Simulation summary

HSE06 run on GaN, Sc_Ga–N_i complex, charge +1, spin 1, about Cs symmetry, nucleus: Ga with 4 N at 1.92 to 1.96 Å, 4.51 Å from the atom with the most spin, mean of 2 alike finished: ⁶⁹Ga quadrupolar coupling constant CQ = -6.93 MHz, η_EFG = 0.35, net spin within the atom's Voronoi cell = 0.003 electrons, s contribution to the site's PAW-sphere spin magnetisation = 0.001 electrons, p-projected spin magnetization within the atom's PAW sphere = 0.002 electrons, d contribution to the site's PAW-sphere spin magnetisation = 0.001 electrons
r²SCAN on HSE06 geometries run on monoclinic Ga2O3, Re_Ga center, charge +1, spin 3/2, on the Ga site with 6 O at a mean 2.00 Å, about Cs symmetry, nucleus: Ga with 4 O at 1.82 to 1.89 Å, 3.37 Å from the atom with the most spin finished: ⁶⁹Ga quadrupolar coupling constant CQ = 19.5 MHz, net spin within the atom's Voronoi cell = 0.006 electrons